{"formula": "C2H4N2O2", "sg": "P2_1/c, monoclinic", "case": "at a pressure of 6 GPa", "xc": "r²SCAN+D3(BJ)", "average electron effective mass [m_0]": 1.01}
{"formula": "BeCd3TeS3", "sg": "Amm2", "xc": "PBEsol+D3(BJ)", "average electron effective mass [m_0]": 0.14}
{"formula": "PbV2O6", "sg": "P-31m", "xc": "rMS-RPBEl", "remark": "doubtful", "average electron effective mass [m_0]": 1.86}
{"formula": "Na4SeO5", "sg": "I4, tetragonal", "case": "constrained to the Na4TeO5 lattice", "xc": "EV93", "average electron effective mass [m_0]": 0.56}